DFT results

## MoGaSbO$_{6}$ (space group P4$_{2}$nm)
r2SCAN and HSE06 results
frequency of the highest polar LO mode: 764 cm⁻¹

## CuSnF6 (space group P-1)
PBEsol+U results
frequency of the highest polar LO mode: 632 cm⁻¹

## FeCuP$_{2}$O$_{7}$ (space group P1)
PBEsol+U results
frequency of the highest polar LO mode: 1186 cm⁻¹

## rhombohedral perovskite CuLaO$_{3}$
PBEsol+U results
frequency of the highest polar LO mode: 589 cm⁻¹